Within PBEsol, CaSeO3 [P21/c] (remark: doubtful) is found to have a harmonic average of the effective mass of holes over crystal directions of 3.441 m_e.

CoTeBr [P3m1] was studied in vdW-DF2 (remark: doubtful), where its harmonic average of the effective mass of holes over crystal directions equals 1.743 m_e.